Calculations on an indium atom occupying a molybdenum lattice site in NbMoSi$_{2}$C$_{4}$ in P3m1 (1/4 substitution) with PET-MAD-S 1.6 (machine-learned potential) yield a ΔE$_{sub}$ of 1.12 eV.